CH2C(O)O on Pt(111) by rev-vdW-DF2 => shortest bond from adsorbate C to surface Pt 2.12 Å, shortest bond from adsorbate O to surface Pt 2.10 Å, C-H bond length within the adsorbate 1.09 Å, C-C bond length within the adsorbate 1.47 Å, C-O bond length within the adsorbate 1.30 Å